Calculated properties

formula, space group, system, theory, B_0 [GPa]
Ir1 Li1 Zn2, Fm-3m, -, r2SCAN, 133
O7 Pb2 Rb4 Ti3, P-1, treated as non-magnetic, r²SCAN+rVV10, 27